Simulation summary

B3LYP-D4/C-PCM gives aqueous SiF3-NH2 (before any attack on the bond shown by the dash) a r(Si–N_leaving) of 1.658 angstrom.

B3LYP-D4/C-PCM predicts that the second transition state in the aqueous cleavage of the Si-N bond of Si(SiH3)(NH2)2-NHSiH3 (a cluster model of silicon-rich nitride) by F⁻ (3 further explicit waters, etchant at 1 mol/L, associative path; at this point: H transfer) has a r(Si–N_leaving) of 1.971 angstrom and an imag. freq. (abs. value) of 960 cm^-1.